transition-state theory on optB88-vdW//r²SCAN+rVV10 (no better than guessing on published processes) run on bare W(110) versus amorphous Si3N4 with surface densities of 4.3 nm⁻² NH2 and 4.3 nm⁻² NH, initial uptake of HfCl4 after the inhibitor 1,2,4-triazole (100 Pa; a layer with a one-molecule gap in each cell wherever it stays), precursor pressure of 10 Pa (remark: r2SCAN+rVV10 missed its lab check on sticking probabilities; first steps on ideal surfaces, not a film's selectivity; one patch of a glass that a learned potential made; the slab has a lower form; this approach missed its lab check on selectivity; uptake on Si3N4 may be too high; uptake on W(110) may be too high) finished: log10 of the uptake rate on W(110) over that on Si3N4 (150 °C) = 0.0, log10 of the uptake rate on W(110) over that on Si3N4 (250 °C) = 0.0